Computed values

orthorhombic BeSiN2 (space group Pna21), In substituting for Be, 1 in 8 / HSE06 / cell parameter a 5.043 angstrom / b-axis lattice constant 5.833 angstrom / unit-cell edge length c 4.767 angstrom / mean dopant–neighbour distance over the 4 closest atoms 2.111 angstrom / volume change per atom 5.827 %
AgRb₂Cl₇ (space group C2/m, #12), (100) surface plane, 10.0 Å slab / rev-vdW-DF2 / ionization energy 6.10 eV
AlPd₆Mo (space group P4/mmm, #123) / PBEsol / near-Fermi-level density of states (DOS, window half-width ≈ 0.4 eV) 0.693 states/eV per atom / spin polarization near E_F 11.00 % / max. atomic spin moment m_s 0.369 μB
Fe6Co3PtNi2 (space group P4/mmm) / mBEEF (remark: doubtful: it includes the strain energy of another functional's geometry) / heat of formation -0.16 eV atom⁻¹